Simulation summary

Compound; Case; Theory; Bond length from Zr to the ligand's O [Å]; Shortest bond length from Zr to hydroxide [Å]; Longest bond length from Zr to hydroxide [Å]; Bond length from Zr to water [Å]
aqueous [Zr(O2)(OH)3(H2O)]⁻; "roughly trigonal prismatic, singlet, ligand bound by 2 O; ligand, in any protonation state: peroxide"; B3LYP-D4/C-PCM with no outer waters; 2.055; 2.058; 2.068; 2.414